Simulation summary

Formula & Symmetry & Case & Theory & Density of states within about 0.4 eV of the Fermi level [states/eV per atom] & Shear modulus (Hill average) [GPa] & Young's modulus (Hill average) [GPa] & Largest spin moment on one atom [μB] & Poisson's ratio (Hill average) & Longitudinal speed of sound in a polycrystal [km/s] \\
\hline
ZrCrAs & Pnma & on the lattice of ZrCrP & PBEsol & 0.751 & 99.58 & 261.6 & 1.158 & 0.313 & 6.616 \\